Calculated properties

formula & case & method & remark & result \\
\hline
thermal ALD recipe for Mo$_{3}$Si on silicon-terminated Mo$_{3}$Si(110) with Mo(N(CH$_{3}$)$_{2}$)4 dosed before Si$_{3}$H$_{8}$ & doses: 10 Pa for 2 s then 100 Pa for 10 s, with 5 s purges & a mean-field microkinetic model on r2SCAN+rVV10//rev-vdW-DF2 (worse than guessing on published processes) & this model missed its lab check; growth from the precursor alone may be false; the model has no sink for the precursor's carbon, so any that stays limits growth; saturation is unsure, as dense layers rebuild the surface; no growth of Mo3Si, with solid C favoured; that may be false, as this functional puts deposition too far uphill; the precursor alone deposits more if its residues can form a compound; not yet steady & net growth per cycle (GPC) of Mo at 400 °C 0.13 atoms/nm²; net growth per cycle (GPC) of Si at 400 °C 0.27 atoms/nm² \\
interstitial O near the SiO$_{2}$/Si(001) interface & 0.4 Å into the Si from interface 1, bonded to 2 Si at charge +2, bonded to 2 Si at charge -2 & DFT (r2SCAN) & one site in one model; includes a wider rearrangement of the stack; its rebonding leaves an atom further out short of a bond; the defect moves or rebonds away from this site; the same calculation in HSE06 missed its lab check & effective correlation energy U_eff at charge state -1 -1.79 eV \\
reaction Ir(cod)(Cp)* + O* → Ir(Cp)* + cyclo[CH(O)CH2CH2CHCHCH2CH2CH]* on Ir(211) & cod: 1,5-cyclooctadiene & RPBE//rev-vdW-DF2 & this method puts whole depositions too far uphill; an adsorbate's ring lies on the surface, and has nearly left its metal & reaction energy relative to isolated adsorbed species, without coadsorbate interactions -0.75 eV \\
α-cristobalite SiO2(101) with 4.9 single silanols per nm² & C atom (in C3H9O3Si; bonded to 3 H and O; one of 3 alike) of the adsorbed product of the step O-H* + SiPh(OMe)3 → O-Si(OMe)3* + C6H6, coverage 0.61 per nm² & PBEsol ΔSCF on r2SCAN+rVV10 geometries & not checked against measurements; the product may have lower forms & ΔBE(C 1s) referenced to C with 3 H neighbors and one O neighbor in gaseous SiPh(OMe)3 0.24 eV \\
interstitial C near the interface of Si4O5N2 on Si(001) & 0.7 Å into the Si from interface 2, bonded to 1 H + 3 Si at charge +2, bonded to 3 Si at charge -2 & hybrid DFT (HSE06) & one site in one model; the defect moves or rebonds away from this site; this method missed its lab check & vertical charge transition level above the Si VBM (charge +2 → +1) 0.46 eV; Franck-Condon shift in the final state of the +2 → +1 charge transition 0.31 eV; vertical charge transition level above the Si VBM (charge +1 → +2) -0.08 eV; Franck-Condon shift in the final state of the +1 → +2 charge transition 0.23 eV; ΔQ = (Σ m$_{i}$ ΔR_i²)^½ between charge states +2 and +1 2.1 amu^½ Å \\
surface reaction HCOOH* → HCO* + OH* on the (0001) facet of Ru precovered with 1.9 1,3-CHD nm⁻² & 1.59 nm² cell, chd: 1,3-cyclohexadiene & RPBE//rev-vdW-DF2 & - & forward activation barrier from the adsorbed reactant 0.52 eV \\
Al(CH$_{3}$)Cl$_{2}$ adsorbed on Al/Cu-terminated η2-CuAl(001) (axes b < c < a) & - & optB88-vdW//rev-vdW-DF2 & the same calculation in rev-vdW-DF2 missed its lab check & adsorption energy (negative values indicate binding) -2.12 eV; ΔE$_{form}$ (ref. Al(s), CH$_{4}$(g), HCl(g), H$_{2}$(g)) -3.91 eV \\
V_As defect in the vicinity of the interface between Al$_{2}$O$_{3}$ and the Ga-terminated (001) surface of GaAs & 1.7 Å below interface 1 on the GaAs side, top Al$_{2}$O$_{3}$/cation-terminated GaAs(001) interface & TASK & one site in one model; a metastable level in HSE06; the defect moves or rebonds away from this site; the same calculation in HSE06 missed its lab check & E$_{t}$ − E$_{v}$ (-2/-3), GaAs 0.57 eV \\
single Cs atom on freestanding 1H-phase MoSe$_{2}$ monolayer with both Se atoms removed from each of two neighbouring columns & - & rev-vdW-DF2 on r2SCAN+rVV10 geometries & the same calculation in r2SCAN+rVV10 missed its lab check & E$_{sheet}$ + E$_{free}$ atom − E$_{sheet}$+atom at the most stable site 2.81 eV; E$_{TS}$ − E$_{free}$ atom for penetration through the sheet 0.02 eV; relative energy of the deepest site (zero: adatom on pristine sheet) -1.34 eV; energy of the penetration transition state referenced to the adatom on the pristine sheet 1.49 eV \\
amorphous In-Zn oxide (In:Zn = 1:3) & O atom (bonded to 3 In and 1 Zn; 3.83 Å from the defect) at interstitial H (charge +1; as a hydroxyl; nearest metals Zn at 2.3 Å, Zn at 2.4 Å, In at 2.6 Å, In at 2.8 Å and In at 2.9 Å) & LAK on r2SCAN geometries & such values missed their lab check; a learned potential made the glass & NQCC C_Q for ¹⁷O 2.15 MHz \\
clean InAs(001)-β2(2×4) & reaction In(CH3)3(g) → In(CH3)2* + CH3* (dissociative adsorption; In(CH3)2 goes to the As atom and CH3 to the In atom) at a threefold atom at the trench's edge and the dimer atom that it bears (bare In and bare As), A = 2.96 nm² per surface cell & r2SCAN+rVV10 & - & new In-As bond length in the product 2.61 Å; new C-In bond length in the product 2.19 Å \\
AlHI$_{2}$* → AlI$_{2}$* + H* on D0₂₃-ZrAl$_{3}$(110), Al-terminated & - & optB88-vdW//rev-vdW-DF2 & the same calculation in rev-vdW-DF2 missed its lab check & forward activation barrier from the adsorbed reactant 0.32 eV; apparent activation barrier, referenced to the gas-phase reactant -2.19 eV \\